## β-Ga2O3 (space group C2/m), Mo on Ga's site, charge 0, spin 3/2, on the Ga site with 6 O at a mean 2.00 Å, about Cs symmetry, nucleus: Mo with 6 O at 2.06 to 2.13 Å, part of the defect and with the most spin
PBEsol on HSE06 geometries results
remark: not checked against measurements
quadrupole coupling eQVzz/h of ⁹⁵Mo: -2.43 MHz